{"compound": "CuBiBaS3", "space_group": "Cmcm, No. 63", "method": "HSE06 hybrid DFT", "optical absorption threshold at 10 per micron [eV]": 2.954, "optical reflectivity at a wavelength of 589 nm [%]": 24.81, "n at 589 nm": 2.985, "k (589 nm)": 0.000, "n at 193 nm": 1.940, "k (193 nm)": 2.348}
{"compound": "Cs2CuAuCl6", "space_group": "I4/mmm", "method": "HSE06 hybrid DFT", "optical absorption threshold at 10 per micron [eV]": 1.510, "n at 589 nm": 1.299, "n at 193 nm": 1.611, "k (193 nm)": 0.279}
{"compound": "Co2Ag2TeO6", "space_group": "C2/m, No. 12", "method": "r2SCAN meta-GGA", "optical absorption threshold at 10 per micron [eV]": 3.523, "optical reflectivity at a wavelength of 589 nm [%]": 14.83, "n at 589 nm": 2.234, "k (589 nm)": 0.183, "n at 193 nm": 1.807, "k (193 nm)": 1.209}
{"compound": "Bi4CaSrLi8", "space_group": "P2/m, No. 10", "method": "EV93", "optical absorption threshold at 10 per micron [eV]": 1.705, "optical reflectivity at a wavelength of 589 nm [%]": 49.45, "n at 589 nm": 4.735, "k (589 nm)": 2.139, "n at 193 nm": 0.736, "k (193 nm)": 1.713}
{"compound": "WMoS2Se2", "space_group": "P2/m, No. 10", "method": "HSE06+D3", "optical absorption threshold at 10 per micron [eV]": 2.344, "optical reflectivity at a wavelength of 589 nm [%]": 34.98, "n at 589 nm": 3.895, "k (589 nm)": 0.022, "n at 193 nm": 2.634, "k (193 nm)": 2.108}
{"compound": "AlIn2PAs2", "space_group": "Pm, No. 6", "method": "HSE06 hybrid DFT", "optical absorption threshold at 10 per micron [eV]": 2.461, "optical reflectivity at a wavelength of 589 nm [%]": 31.80, "n at 589 nm": 3.560, "k (589 nm)": 0.296, "n at 193 nm": 1.552, "k (193 nm)": 2.587}
{"compound": "Zn3P2O8", "space_group": "P-1, No. 2", "method": "DD-r2SCANH", "optical absorption threshold at 10 per micron [eV]": 9.024, "optical reflectivity at a wavelength of 589 nm [%]": 5.374, "n at 589 nm": 1.604, "k (589 nm)": 0.000, "n at 193 nm": 1.712, "k (193 nm)": 0.000}
{"compound": "Mg4CdO5", "space_group": "I-4, No. 82", "method": "r2SCAN meta-GGA", "optical absorption threshold at 10 per micron [eV]": 3.879, "optical reflectivity at a wavelength of 589 nm [%]": 8.739, "n at 589 nm": 1.839, "k (589 nm)": 0.000, "n at 193 nm": 1.777, "k (193 nm)": 0.197}
{"compound": "Hg2Sn4Se3Te3", "space_group": "Pm, No. 6", "method": "r2SCAN meta-GGA", "optical absorption threshold at 10 per micron [eV]": 1.176, "optical reflectivity at a wavelength of 589 nm [%]": 49.07, "n at 589 nm": 3.881, "k (589 nm)": 2.581, "n at 193 nm": 1.367, "k (193 nm)": 1.776}
{"compound": "YGe2TaO8", "space_group": "I-4m2, No. 119", "system": "S atom occupying an O lattice site (SO) (site 1 of 2), 12.5% S", "method": "DFT-LDA", "optical absorption threshold at 10 per micron [eV]": 2.869, "optical reflectivity at a wavelength of 589 nm [%]": 17.88, "n at 589 nm": 2.465, "k (589 nm)": 0.000, "n at 193 nm": 2.230, "k (193 nm)": 1.037}
{"compound": "MoSiGe", "space_group": "P3_212, No. 153", "method": "optB86b-vdW", "optical absorption threshold at 10 per micron [eV]": 0.959, "optical reflectivity at a wavelength of 589 nm [%]": 53.66, "n at 193 nm": 1.963, "k (193 nm)": 3.769}
{"compound": "GaAgMg2Se4", "space_group": "I-42m, No. 121", "method": "r2SCAN+rVV10", "optical absorption threshold at 10 per micron [eV]": 2.989, "optical reflectivity at a wavelength of 589 nm [%]": 21.40, "n at 589 nm": 2.719, "k (589 nm)": 0.089, "n at 193 nm": 2.489, "k (193 nm)": 1.651}
{"compound": "pyrochlore Lu2Ti2O7", "space_group": "Fd-3m", "method": "DD-r2SCANH", "optical absorption threshold at 10 per micron [eV]": 4.900, "optical reflectivity at a wavelength of 589 nm [%]": 14.38, "n at 589 nm": 2.222, "k (589 nm)": 0.000, "n at 193 nm": 2.007, "k (193 nm)": 1.127}
{"compound": "Sn2ZrHfS8", "space_group": "P2/m, No. 10", "method": "r2SCAN+D3(BJ)", "optical absorption threshold at 10 per micron [eV]": 2.046, "optical reflectivity at a wavelength of 589 nm [%]": 31.91, "n at 589 nm": 3.495, "k (589 nm)": 0.570, "n at 193 nm": 2.594, "k (193 nm)": 2.191}
{"compound": "Ba2SiGeN4", "space_group": "I-4, No. 82", "method": "TASK", "optical absorption threshold at 10 per micron [eV]": 4.273, "optical reflectivity at a wavelength of 589 nm [%]": 14.89, "n at 589 nm": 2.257, "k (589 nm)": 0.000, "n at 193 nm": 2.611, "k (193 nm)": 1.036}
{"compound": "HfZnN2", "space_group": "Fdd2, No. 43", "method": "r2SCAN meta-GGA", "optical absorption threshold at 10 per micron [eV]": 3.875, "optical reflectivity at a wavelength of 589 nm [%]": 20.35, "n at 589 nm": 2.644, "k (589 nm)": 0.000, "n at 193 nm": 2.563, "k (193 nm)": 2.055}
{"compound": "Ba3SiO5", "space_group": "P-43m, No. 215", "method": "DFT (PBEsol)", "optical absorption threshold at 10 per micron [eV]": 4.874, "optical reflectivity at a wavelength of 589 nm [%]": 11.16, "n at 589 nm": 2.003, "k (589 nm)": 0.000, "n at 193 nm": 2.474, "k (193 nm)": 0.909}
{"compound": "WTeO6", "space_group": "R-3, No. 148", "method": "DD-PBE0", "optical absorption threshold at 10 per micron [eV]": 4.202, "optical reflectivity at a wavelength of 589 nm [%]": 15.61, "n at 589 nm": 2.306, "k (589 nm)": 0.000, "n at 193 nm": 1.601, "k (193 nm)": 1.239}
{"compound": "CsRb2Au3SbAs", "space_group": "Cm", "method": "DFT (PBEsol)", "optical absorption threshold at 10 per micron [eV]": 1.748, "optical reflectivity at a wavelength of 589 nm [%]": 42.91, "n at 589 nm": 3.967, "k (589 nm)": 1.767, "n at 193 nm": 1.257, "k (193 nm)": 1.293}
{"compound": "WMo3Zr2O16", "space_group": "P1, No. 1", "method": "r2SCAN meta-GGA", "optical absorption threshold at 10 per micron [eV]": 3.750, "optical reflectivity at a wavelength of 589 nm [%]": 16.87, "n at 589 nm": 2.394, "k (589 nm)": 0.000, "n at 193 nm": 2.085, "k (193 nm)": 1.279}
{"compound": "cubic SnO2", "space_group": "Pa-3, No. 205", "method": "r2SCAN meta-GGA", "optical absorption threshold at 10 per micron [eV]": 3.877, "optical reflectivity at a wavelength of 589 nm [%]": 13.09, "n at 589 nm": 2.104, "n at 193 nm": 2.357, "k (193 nm)": 0.667, "measured": "SnO2 (rutile, P42/mnm): refractive index = 2.006"}
{"compound": "BaTeS3", "space_group": "Pnma, No. 62", "method": "r2SCAN meta-GGA", "optical absorption threshold at 10 per micron [eV]": 2.498, "optical reflectivity at a wavelength of 589 nm [%]": 28.59, "n at 589 nm": 3.298, "k (589 nm)": 0.000, "n at 193 nm": 2.270, "k (193 nm)": 1.665}
{"compound": "delafossite CuLaO2", "method": "PBEsol0", "optical absorption threshold at 10 per micron [eV]": 4.972, "optical reflectivity at a wavelength of 589 nm [%]": 12.05, "n at 589 nm": 2.063, "k (589 nm)": 0.000, "n at 193 nm": 1.846, "k (193 nm)": 0.904}
{"compound": "AgCuBaO2", "space_group": "C2/c, No. 15", "method": "r2SCAN meta-GGA", "optical absorption threshold at 10 per micron [eV]": 2.623, "optical reflectivity at a wavelength of 589 nm [%]": 20.84, "n at 589 nm": 2.680, "k (589 nm)": 0.009, "n at 193 nm": 1.760, "k (193 nm)": 1.243}
{"compound": "MoSSe", "space_group": "Pnnm, No. 58", "method": "HSE06+D3", "optical absorption threshold at 10 per micron [eV]": 2.278, "optical reflectivity at a wavelength of 589 nm [%]": 36.83, "n at 589 nm": 4.088, "k (589 nm)": 0.033, "n at 193 nm": 2.522, "k (193 nm)": 2.493}
{"compound": "GaAl3P4", "space_group": "Pmm2", "system": "under -0.75% of biaxial strain in the (100) plane ({110} on the underlying cubic axes)", "method": "DFT (PBEsol)", "optical absorption threshold at 10 per micron [eV]": 3.052, "optical reflectivity at a wavelength of 589 nm [%]": 30.50, "n at 589 nm": 3.467, "k (589 nm)": 0.010, "n at 193 nm": 0.967, "k (193 nm)": 2.614}
{"compound": "Ca2LaRuO6", "space_group": "R-3", "method": "MGGAC", "optical absorption threshold at 10 per micron [eV]": 2.462, "optical reflectivity at a wavelength of 589 nm [%]": 20.50, "n at 589 nm": 2.655, "k (589 nm)": 0.019, "n at 193 nm": 2.134, "k (193 nm)": 0.980}
{"compound": "Cd2Zn2Hg2S3Se3", "space_group": "Cm", "method": "DFT (PBEsol)", "optical absorption threshold at 10 per micron [eV]": 2.093, "optical reflectivity at a wavelength of 589 nm [%]": 27.29, "n at 589 nm": 3.106, "k (589 nm)": 0.477, "n at 193 nm": 1.946, "k (193 nm)": 1.651}
{"compound": "SnGe4C2Si", "space_group": "I-4, No. 82", "method": "r2SCAN meta-GGA", "optical absorption threshold at 10 per micron [eV]": 1.840, "optical reflectivity at a wavelength of 589 nm [%]": 43.79, "n at 589 nm": 4.713, "k (589 nm)": 0.950, "n at 193 nm": 1.541, "k (193 nm)": 2.776}
{"compound": "BeO", "space_group": "P4_2/mnm, No. 136", "system": "Fe atom occupying a Be lattice site (FeBe), 1 in 16", "method": "DFT (PBEsol)", "optical absorption threshold at 10 per micron [eV]": 5.450, "optical reflectivity at a wavelength of 589 nm [%]": 8.439, "n at 589 nm": 1.819, "k (589 nm)": 0.000, "n at 193 nm": 1.958, "k (193 nm)": 0.202}
{"compound": "Ga3AlIn2Sb3As3", "space_group": "P1", "method": "TASK", "optical absorption threshold at 10 per micron [eV]": 2.196, "optical reflectivity at a wavelength of 589 nm [%]": 32.60, "n at 589 nm": 3.610, "k (589 nm)": 0.414, "n at 193 nm": 1.436, "k (193 nm)": 2.530}
{"compound": "TlLaCu2Cl6", "space_group": "R-3", "method": "DFT (PBEsol)", "optical absorption threshold at 10 per micron [eV]": 2.894, "optical reflectivity at a wavelength of 589 nm [%]": 13.26, "n at 589 nm": 2.145, "k (589 nm)": 0.000, "n at 193 nm": 1.976, "k (193 nm)": 1.208}